Simulation summary

| formula | symmetry | method | ε_1 at 633 nm | dielectric loss factor ε″ at 633 nm wavelength |
|---|---|---|---|---|
| In2Sn3Bi2 | Pnnm | r²SCAN+rVV10 | -35 | 25 |
| Hf4ZnN2 | Cmcm | r2SCAN | 2.6 | 16 |
| BaPd3Sb | Imma | r2SCAN | -0.43 | 17 |
| Sr6PdPt2 | P-31m | r2SCAN | -6.3 | 8.8 |
| YSc2Au2 | P4/mbm | r2SCAN | -7.3 | 14 |
| Ru2CrSn | Fm-3m | r2SCAN | 18 | 37 |
| Mg3PdAu2 | P4/mmm | r2SCAN | -22 | 14 |
| LaRuAs2 | I4/mmm | r2SCAN | -0.82 | 17 |
| Ca2MgPt4Ge3 | P-4m2 | r2SCAN | -9.2 | 12 |
| MoCo2Pt | I-4m2 | r2SCAN | 12 | 34 |
| Y3RhPt2ZnIn2 | Amm2 | r2SCAN | -0.66 | 12 |
| Mg6Rh5Bi | Immm | r2SCAN | -11 | 17 |
| Ni9CuGa2 | P4/mmm | r2SCAN | -9.9 | 20 |
| PrSi2 | I4_1/amd | r2SCAN | -6.7 | 22 |
| ordered ScHf2.5Zr2.5 | C2/m | r2SCAN | -5.8 | 16 |
| YSc2MgPd4 | R-3m | r2SCAN | -5.2 | 6.3 |
| Cr2CoRh | Pmmm | r2SCAN | 6.3 | 22 |
| LaRhAl4 | Cmcm | r2SCAN | -4.3 | 20 |
| Ti2NbRh3 | P4/mmm | r2SCAN | 0.02 | 26 |
| Mg2Cu9In | R-3m | r2SCAN | -14 | 8.2 |
| La2PtAg | P2_1/m | r2SCAN | -4.6 | 11 |
| HfCu2Zn10 | Fmmm | r2SCAN | -3.0 | 19 |
| BaCa2Mg3 | P4/mmm | r2SCAN | -6.5 | 12 |
| La3Au2Sn4 | C2/m | r2SCAN | 3.3 | 17 |
| Zr2PtSi2 | C2/m | r2SCAN | 5.0 | 21 |
| TbAgSn | P6_3mc | r2SCAN | 11 | 34 |
| Sc4Pd2AuIn | R-3m | r2SCAN | -0.38 | 8.5 |
| MgNi2Sn2 | Pmmn | r2SCAN | -3.2 | 17 |
| Sc5Cu2Sb | I4/mcm | r2SCAN | -2.6 | 11 |
| Y2Pt4CuAs3 | P-4m2 | r2SCAN | 2.8 | 16 |
| SrAg5Ga7 | Imm2 | r2SCAN | -18 | 25 |
| BaRh2InGa | P4/nmm | r2SCAN | -4.8 | 17 |